DFT results

crystal; symmetry; method; result
Pd₄Cu₅Sb; P1̄; DFT (r2SCAN); "E_surf for the lowest-energy termination of the most easily formed face 1.10 J/m^2; work function Φ for the most stable facet and termination 4.72 eV"
La2Al2Ge3; C2/m; r²SCAN+rVV10; "E_surf for the lowest-energy termination of the most easily formed face 0.81 J/m^2; work function Φ for the most stable facet and termination 3.95 eV"
La₂Ni₃Ga₅; Ibam; DFT (r2SCAN); E_surf for the lowest-energy termination of the most easily formed face 1.06 J/m^2
Ti3Nb2C4; C2/m; DFT (r2SCAN); "E_surf for the lowest-energy termination of the most easily formed face 1.96 J/m^2; work function Φ for the most stable facet and termination 3.99 eV"
Sc₃Ir₂In₃; P6̄2m; DFT (r2SCAN); "E_surf for the lowest-energy termination of the most easily formed face 0.68 J/m^2; work function Φ for the most stable facet and termination 4.24 eV"
Sc5S2; C2/c; DFT (r2SCAN); "E_surf for the lowest-energy termination of the most easily formed face 0.92 J/m^2; work function Φ for the most stable facet and termination 2.63 eV"
BiSc₆Se₅; C2/m; DFT (r2SCAN); "E_surf for the lowest-energy termination of the most easily formed face 0.42 J/m^2; work function Φ for the most stable facet and termination 3.39 eV"
Ta5Ge3B; P63/mcm; DFT (r2SCAN); E_surf for the lowest-energy termination of the most easily formed face 1.50 J/m^2